DFT results

formula, theory, remark, electron Schottky barrier [eV], hole Schottky barrier [eV]
YRh2(100) (Fd-3m) deposited on HfO2(010) (Pbca), r2SCAN+rVV10 with HSE06 band edges, this method failed a lab check: a barrier's change between two metals on one substrate, 2.10, 3.91
Yb3Si5 on ZnSe(001), r2SCAN with HSE06 band edges, this method failed a lab check: a barrier's change between two contacts on one III–V crystal; this method failed a lab check: a barrier's change between two nitrides or other such compounds on Si or Ge, 0.73, 1.56